## Fm-3m CaF2(110) on Ia-3 Gd2O3(110)
r²SCAN+rVV10 results
work of interfacial separation: 2.02 J/m²
minimum atom–atom distance between film and substrate: 2.22 angstrom
dipole-induced potential shift at the interface: 0.0558 eV

## P-6m2 MoP(10-11) on Fm-3m MgO(100)
r²SCAN+rVV10 results
minimum atom–atom distance between film and substrate: 2.34 angstrom
dipole-induced potential shift at the interface: 1.25 eV